SnI + O channel of gas-phase SnOI dissociation; B2GP-PLYP-D3(BJ)//ωB97X-D3(BJ) (remark: not checked against measurements); bond dissociation energy at 0 K 3.24 eV
gaseous SeF, name: selenium monofluoride; r2SCAN-D4//ωB97X-D3(BJ) (remark: not checked against measurements); vertical ionization energy 9.81 eV; adiabatic ionization energy 9.74 eV; vertical electron affinity 2.03 eV; anion vertical detachment energy 2.27 eV
InGaZnO4 in a low-density amorphous state at 4.75 g/cm³, In atom (bonded to 5 O; 3.63 Å from the defect) at interstitial H (charge -1; as a hydroxyl; nearest metals Zn at 2.5 Å, Zn at 2.5 Å, Zn at 3.2 Å, Ga at 3.6 Å and In at 3.6 Å); r2SCAN (remark: such values missed their lab check, which had only other elements; a learned potential made the glass; metals trap two of the electrons, and in HSE06 such forms are almost never as stable as charge +1); quadrupole coupling C_Q of ¹¹⁵In 366 MHz; field-gradient asymmetry η 0.13
gaseous bis(bis(trimethylsilyl)amido)germanium (Ge(hmds)2), N atom (bonded to 2 Si and Ge; one of 2 alike), isolated molecule; r2SCAN ΔSCF on r2SCAN+rVV10 geometries; core-level N 1s binding energy (from the vacuum level, calibrated to one measured line) 402.20 eV; core-level N 1s binding-energy shift (relative to N bonded to 3 H in gaseous NH3) -3.32 eV; initial-state part of the N 1s shift (relative to N bonded to 3 H in gaseous NH3) -0.51 eV; final-state (screening) part of the N 1s shift (relative to N bonded to 3 H in gaseous NH3) -2.81 eV
H-terminated Si(110) (one H per surface Si atom), recoil ejection of SiH from the surface, kick 25° from the outward normal at a random open azimuth to the group SiH as a whole, which has 3 Si-Si bonds to the surface and whose Si lies 1.22 Å below the highest atom, 1.25 nm² cell at 0 K; HSE06 on r2SCAN geometries (remark: the same calculation in r2SCAN missed its lab check on differences between elements' cohesive energies); frozen-atom removal energy (to take neutral SiH far away with every atom frozen) 7.37 eV
SiFCH3* dissociation to CH3* + SiF* on CoSi2(111)-Si; harmonic transition-state theory on optB88-vdW//rev-vdW-DF2 (remark: the same calculation in rev-vdW-DF2 missed its lab check on barriers); log10 of the forward rate constant in s⁻¹ (200 °C) -2.2; log10 of the forward rate constant in s⁻¹ (300 °C) 0.3; log10 of the forward rate constant in s⁻¹ (400 °C) 2.1; log10 of the backward rate constant in s⁻¹ (300 °C, per site at unit coverages) 3.3
gas-phase electron–Si(GeH3)F3 collision process yielding the Si(GeH3)F2⁺ fragment ion, a neutral F atom and 2 free electrons; r2SCAN-D4//ωB97X-D3(BJ) (remark: not checked against measurements); thermochemical threshold energy at 0 K 14.25 eV
wurtzite GaN with Sc on 25% of the cation sites, stress-free, one quasi-random Ga36Sc12N48 cell; r2SCAN (remark: the same calculation in HSE06 missed its lab check); theoretical band gap (counting any defect levels) 2.83 eV